Calculated properties

the reaction HCOOH* → HCOO* + H* on Ru(0001) precovered with 2.5 acac per nm², 1.59 nm² cell, acac: acetylacetonate | harmonic transition-state theory on optB88-vdW//rev-vdW-DF2 (remark: the same calculation in rev-vdW-DF2 missed its lab check on clean surfaces' barriers; any barrier to entering the layer is left out) | log10 of the reactive sticking probability at 300 °C, assuming no blocking by the layer -0.1